First-principles data

| compound | case | method | remark | open-circuit LA velocity along c, v<sub>L</sub>^D [km/s] |
|---|---|---|---|---|
| Lu-doped wurtzite Ga<sub>0.75</sub>Sc<sub>0.25</sub>N with Lu on 2.08% of cation sites | stress-free, one quasi-random Ga35Sc12LuN48 cell | hybrid DFT (HSE06) | not checked against measurements | 7.23 |
| Ca-Zr co-doped wurtzite AlN with 16.7% Ca and 16.7% Zr on the cation sites | (0001) film at -3% biaxial strain, one quasi-random Al32Ca8Zr8N48 cell | DFT (LDA) | not checked against measurements | 8.68 |
| Zn-Ta co-doped wurtzite GaN with 33.3% Zn and 16.7% Ta on the cation sites | stress-free, one quasi-random Ga24Zn16Ta8N48 cell | DFT (r2SCAN) | not checked against measurements | 6.17 |
| P-doped wurtzite Al<sub>0.67</sub>Sc<sub>0.33</sub>N (4.17% anion substitution) | stress-free, one quasi-random Al32Sc16P2N46 cell | r2SCAN+rVV10 | - | 9.01 |